First-principles data

According to optB88-vdW//rev-vdW-DF2, the reaction Ru(tmm)(CO)3* → Ru(CO)3* + tmm* on Al/Ru-terminated RuAl(110) (tmm: trimethylenemethane) (remark: this method puts whole depositions too far uphill; a pose with a barely broken bond is lower) has an energy of reaction with all species adsorbed separately of -0.96 eV.

According to transition-state theory on r²SCAN+rVV10, the reaction Ge-Ge + CH3OH → Ge-OCH3 + H-Ge of one molecule with one Ge-Ge bond in amorphous GeSe (at one 2.55 Å bond picked for a low transition state, with the attacked Ge bonded to 1 Se and 3 Ge, and the leaving Ge to 3 Se and 1 Ge at angles of 110°, 110° and 127° to the bond) (remark: not checked against measurements; a learned potential made the glass; other bonds change too; the highest of 2 saddles; a higher saddle may lie on the way; no tunnelling or back reaction) has a lg A at 900 °C (prefactor A in s⁻¹, incl. ZPVE contribution) of 13.5.

At the r²SCAN+rVV10 on rescaled rev-vdW-DF2 geometries level, substitutional H at a site 0.3 Å below the Ru(10-11) surface (H at the side of the vacancy, vacancy formation included) (remark: the same calculation in rev-vdW-DF2 missed its lab check on pure metals; metastable, as the impurity lies lower away from the site) shows a defect formation energy of substitutional H at Ru site, referenced to gaseous ½ H2 and elemental solid Ru of 0.77 eV and a segregation energy relative to the equivalent site 4.4 Å below the surface (negative if this site is favored) of -1.82 eV.

According to r²SCAN+rVV10, a free-standing α-PbO2-type (Pbcn) GeO2(001) slab with 4 cation layers (indexed with a = 4.3 Å, b = 5.3 Å, c = 4.8 Å, no adsorbates) (remark: not checked against measurements) has a specific surface energy (mean of both faces) of 1.72 J/m2 and a formation energy from the bulk rutile polymorph (P42/mnm) of 713.5 meV per cation.